DFT results

Task: estimate the HISS result for an interstitial H2 molecule in amorphous InGaZnO4 of low density (5.53 g/cm³) (Fermi level at the conduction band minimum, against H2 gas) (remark: a learned potential made the glass; not checked against measurements).
Answer: standard deviation in the energy of formation of non-dissociated H2 across sites adjoining voids (net charge 0) 0.05 eV

Q: What does optB88-vdW//rev-vdW-DF2 give for the bond scission of adsorbed SiF2(CH3)2 that gives SiF(CH3)2* and F* on ruthenium (0001) (remark: not checked against measurements)?
A: The reaction energy with each species adsorbed separately is 0.47 eV.

Q: What does transition-state theory on rev-vdW-DF2//r2SCAN+rVV10 give for the reaction O-H* + Hf(OiPr)4 → O-Hf(OiPr)3* + iPrOH (Hf(OiPr)4 = tetraisopropoxohafnium) at a full inhibitor layer of bis(dimethylamino)dimethylsilane (bound by SiMe2(NMe2)2 + H* → SiC4H12N* + C2H7N; 2.1 per nm²), less one molecule per cell, on amorphous SiO2 with 4.1 OH per nm² (1.45 nm² cell, gas at 10 Pa) (remark: not checked against measurements; one patch of a glass that a learned potential made; the reference layer relaxed to a lower form; the separated products may be too high; the slab has a lower form; with estimated vibrations)?
A: The Ea,des of the gaseous product at 250 °C (Arrhenius) is 0.73 eV and the common logarithm of k_des in s⁻¹ for the volatile product at 250 °C is 10.5.

Q: What does r2SCAN meta-GGA give for a Si–N defect pair (SiHf–NO) in monoclinic hafnium oxide (charge +3, at a 3-fold site of O, C1 symmetry, local vibrational mode: the only one)?
A: The proportion of the vibrational mode's kinetic energy localised on the nitrogen of the defect is 0.58, the mode kinetic energy fraction on O at 1.42 Å from the defect's N is 0.27, the mode kinetic energy fraction on O at 1.46 Å from the defect's N is 0.11 and the proportion of the vibrational mode's kinetic energy localised on the silicon of the defect is 0.04.